gas-phase dissociation AlMe(NHMe)⁺ → AlMe⁺ + NHMe by ωB97M-V//ωB97X-D3(BJ) (remark: not checked against measurements) → energy change on dissociation at 0 K 4.08 eV